compound  symmetry  case  functional  calculated direct gap E_g,dir [eV]
SNF  P-42_1c, no. 114  under an applied pressure of 2 GPa  DD-r²SCANH  6.683